Simulation summary

compound  symmetry  theory  result  lab value
KCaP3O9  Pnma  r2SCAN shifted to the HSE06 gap  refractive index extrapolated to infinite wavelength 1.49; high-frequency relative permittivity 2.23; index of refraction at 589 nm 1.50; Δn(λ → ∞) 0.022; birefringence value (Δn) at λ = 589 nm 0.022; Abbe number 79  -
Al8 Zn1  I4/mmm, #139  r²SCAN  atomic volume 15.8 Å^3/atom  -
MnCu2Zn6  C2/m  r²SCAN  minimum Zn–Zn interatomic distance 2.53 Å; shortest Cu–Zn bond length 2.62 Å; shortest Mn–Zn bond length 2.65 Å  -
Ba5 In2 Sb1  I4/mcm, #140  r²SCAN  barium 5d density of states at the Fermi energy per eV per barium atom 0.48; indium 5s density of states at the Fermi energy per eV per indium atom 0.022; indium 5p density of states at the Fermi energy per eV per indium atom 0.65; antimony 5s density of states at the Fermi energy per eV per antimony atom 0.004; antimony 5p density of states at the Fermi energy per eV per antimony atom 0.060  -
Ir2 Sc1 Ti1  P4/mmm, #123  r²SCAN  density of states at the Fermi level with spin-orbit coupling 0.49 per eV per atom; spin-orbit-corrected cohesive energy E_coh 6.37 eV atom⁻¹  -
Cu2O(SeO3)2  Pba2  r²SCAN  Eg (r2SCAN, no SOC) 0.64 eV  -
Ti3Ni2Pd2P4  Pm  r²SCAN  optical reflectivity R at 450 nm 50 %; optical reflectivity R at 550 nm 51 %; optical reflectivity R at 633 nm 52 %; optical reflectivity R at 650 nm 52 %  -
Cl8 Hg3 Rb2  C2/m, #12  r2SCAN+rVV10  avg. Bader charge (Rb) 0.88 e; avg. Bader charge (Hg) 0.90 e; avg. Bader charge (Cl) -0.56 e  -
Cu1 Ge3 Ir4 La2  P-4m2, #115  r²SCAN  lanthanum 5d density of states at the Fermi energy per eV per lanthanum atom 0.57; lanthanum 4f density of states at the Fermi energy per eV per lanthanum atom 0.090; iridium 5d density of states at the Fermi energy per eV per iridium atom 0.42; copper 3d density of states at the Fermi energy per eV per copper atom 0.17; germanium 4s density of states at the Fermi energy per eV per germanium atom 0.056; germanium 4p density of states at the Fermi energy per eV per germanium atom 0.37  -
EuOBr (europium(III) oxybromide)  P4/nmm, #129  r2SCAN+rVV10  ωp 0.40 eV; square root of the mean-square Fermi velocity 0.77 ×10⁵ m/s; product of resistivity and mean free path 261 ×10⁻¹⁶ Ω m²; minimum plasma frequency 0.14 eV; ħω_p (max) 0.49 eV; resistivity × MFP along the best axis 181 ×10⁻¹⁶ Ω m²  -
SrS3 (strontium trisulfide)  P-421m, #113  r2SCAN + spin-orbit coupling  valence-band spin splitting 0.00 meV; conduction band spin-splitting energy 0.00 meV  -
CaV2O4  C2221  HSE  computed bandgap energy 2.90 eV  CaV2O4 (calcium ferrite type, Pnma): optical gap 0.07 eV (polycrystal, optical conductivity)
Hf1 Ru6 Sc5  Immm, #71  r²SCAN  wavelength of the dip in R(λ) 680 nm; R at the reflectance dip 29 %  -
C9H14N4NiS4  P-1, #2  r2SCAN+rVV10  effective mass of electrons at an angle of 5° to the crystallographic b axis 3.9 m₀; conduction-band effective mass 15° off the bc-plane normal 46 m₀  -
Cd1 Ni2 O6 Te1  R3, #146  r2SCAN+U shifted to the HSE06 gap  refractive index extrapolated to infinite wavelength 2.04; high-frequency relative permittivity 4.16; index of refraction at 589 nm 2.10; Δn(λ → ∞) 0.021; birefringence value (Δn) at λ = 589 nm 0.022; Abbe number 24  -
kesterite-type Cu2ZnGeTe4  -  HSE06 + spin-orbit coupling  smallest principal electron effective mass 0.26 m₀; me* (heaviest direction) 0.31 m₀; DOS effective mass md* of the conduction band 0.42 m₀; NC (300 K) 6.9e+18 per cm³; hole effective mass 0.38 m₀; hole effective mass along the lightest direction 0.37 m₀  -